DFT (r2SCAN) run on La₄Rh₂Au (space group I4̄2d) finished: reflectivity (450 nm) = 51 %, reflectivity (550 nm) = 49 %, reflectivity (633 nm) = 54 %, reflectivity (650 nm) = 54 %
DFT (r2SCAN) run on Cr₂RuPt₉ (space group P4/mmm) finished: formation enthalpy = -0.2 eV atom⁻¹
r2SCAN+U+rVV10 run on MnGe₂I₆ (space group P3̄1m) finished: volume = 35 Å³ per atom
DFT (r2SCAN) run on Zr₄Rh₃Au (space group Imm2) finished: volume-specific absorption cross-section σ_abs/V of a small sphere in H₂O (400–700 nm) = 13 μm²/μm³, volume-specific absorption cross-section σ_abs/V of a small sphere in H₂O (700–1350 nm) = 5.1 μm²/μm³
DFT (r2SCAN) run on Ca₂Al₃Ge (space group Pmm2) finished: position of the reflectivity dip = 460 nm, R_min at the reflectivity dip = 40 %
DFT (r2SCAN) run on Fe₂Rh₃Pt₃ (space group Pmmm) finished: average QTAIM charge of Fe = 0.93 e, average QTAIM charge of Rh = -0.11 e, average QTAIM charge of Pt = -0.51 e
DFT (r2SCAN) run on Ca₃Zn₂Ga (space group P4/mmm) finished: size of the Ga NMR quadrupolar coupling C_Q = 11.6 MHz, Ga NQR frequency ν_NQR (highest line) = 5.79 MHz
DFT (r2SCAN) run on Ba₄PuNb₃O₁₂ (space group Im3̄m) finished: net magnetic moment μ = 0.3 μB per atom